Calculated properties

## orthorhombic N3NbTaTi [Amm2]
DFT (PBEsol) results
K0: 318 GPa